DFT results

Q: What does one-shot HSE06 on r2SCAN+rVV10 orbitals and geometries give for an isolated slab with 6 metal-atom layers built from bulk ferroelectric Pca21 HfO₂ in the (100) orientation (Ba-doped in the outermost cation plane, 1 Hf replaced and 1 O removed per 1×2 cell of 51 Å², no adsorbates, polar axis c) (remark: the same calculation in r2SCAN+rVV10 missed its lab check; the doped film is only metastable)?
A: The ΔE_seg(Ba) relative to the central layer, negative favors segregation is -3.000 eV per Ba.